First-principles data

## ScOs2As (space group Fm-3m)
r2SCAN+rVV10 results
bulk modulus K: 227 GPa

## Mn4IrPt2Ga (space group I-4m2)
r²SCAN results
bulk modulus K: 157 GPa

## Nb3Ni2Si3 (space group Cmcm)
r²SCAN results
bulk modulus K: 216 GPa

## Mn2Be (space group I4/mcm)
PBEsol results
bulk modulus K: 255 GPa

## Rh2Si3S3 (space group R-3)
r²SCAN results
bulk modulus K: 133 GPa

## NaNbO3 (space group I4_1)
r²SCAN results
bulk modulus K: 52 GPa
experiment: NaNbO3 (Pbcm): bulk modulus 157.5 GPa (298 K)

## CaMg2Pd (space group Cmcm)
r²SCAN results
bulk modulus K: 46 GPa

## CoNiCu3 (space group R-3m)
r²SCAN results
bulk modulus K: 185 GPa